Calculated properties

gas-phase reaction BeEt2 → BeEt + Et by PBE0-D3(BJ) => length of the Be-C bond to the dissociating ligand before dissociation 1.688 angstrom, cumulative Wiberg-Mayer bond order of the leaving ligand to the remaining fragment 0.51, relaxed force constant of the bond that breaks 256 N/m, Q_Bader(L), L = leaving ligand, reactant geometry -0.84 e, vertical bond dissociation energy, electronic energy only 398 kJ mol⁻¹